Calculations on Cd impurity in gold (Au) (space group Fm-3m) with optB86b-vdW on r2SCAN geometries (remark: the same calculation in r2SCAN missed its lab check on differences between solutes) yield an equilibrium E_a for diffusion via vacancies, from the ground-state site of 1.13 eV.